{"compound": "CsBe2I5", "space_group": "C2", "method": "RS-DDH", "calculated widest gap near the Fermi level [eV]": 6.118, "calculated gap between filled and empty levels [eV]": 6.118}
{"compound": "Zn3HgS2Te2", "space_group": "Cm", "method": "GGA-PBEsol", "lattice constant a [Å]": 7.102, "lattice constant b [Å]": 4.108, "lattice constant c [Å]": 13.85, "density [g/cm³]": 5.977, "mean distance to the nearest neighbour [Å]": 2.453, "mean distance from Hg to its 4 nearest neighbours [Å]": 2.743}
{"compound": "Nb5Ta3P8", "space_group": "Cm", "method": "GGA-PBEsol", "density of states within about 0.4 eV of the Fermi level [states/eV per atom]": 0.216}
{"compound": "RuSnSe", "space_group": "P21/c", "system": "(100) surface, 11.8 Å film", "method": "MS1", "remark": "doubtful: the gap is so narrow that the bands may be crossed or inverted", "calculated band gap [eV]": 0.08}
{"compound": "CaPd2Au4", "space_group": "I4/mmm", "system": "(101) surface, 12.7 Å film", "method": "HSE12s", "remark": "doubtful", "density of states within about 0.2 eV of the Fermi level [states/eV per atom]": 0.202}
{"compound": "RuCu3Al6", "space_group": "P3m1", "system": "In substituting for Al (site 1 of 6), 1 in 18", "method": "PET-OMAD-S (machine-learned potential)", "substitution energy [eV]": 0.63}
{"compound": "AlCo5MoTa", "space_group": "Amm2", "system": "neutral H interstitial (H_i), 32-atom host supercell", "method": "HSE", "remark": "doubtful: the cells may be in different spin or electronic states, so their differences needn't come from the stated change", "density of states within about 0.4 eV of the Fermi level [states/eV per atom]": 0.340}
{"compound": "(0001)-oriented Nb5Ta2 surface", "space_group": "R-3m", "system": "13.3 Å slab", "method": "HSE", "remark": "doubtful: it includes the strain energy of another functional's geometry", "surface energy [J/m²]": 2.89}
{"compound": "Ga4PtRu3", "space_group": "R-3m", "method": "GGA-PBEsol", "formation energy [eV per atom]": -0.44}
{"compound": "Ag5Au2Pd", "space_group": "Pbam", "system": "neutral Pd antisite on the Au site (Pd_Au), 32-atom host supercell", "method": "r2SCAN+SOC", "density of states within about 0.4 eV of the Fermi level [states/eV per atom]": 0.274}
{"compound": "(10-10)-oriented FeB4 surface", "space_group": "P63/mmc", "system": "7.4 Å slab", "method": "GGA-PBEsol", "work function [eV]": 5.13}
{"compound": "In4Ca9N", "space_group": "P-1", "system": "neutral Ca monovacancy (V_Ca) (11-fold site), 28-atom host supercell", "method": "HSE", "density of states within about 0.4 eV of the Fermi level [states/eV per atom]": 0.472}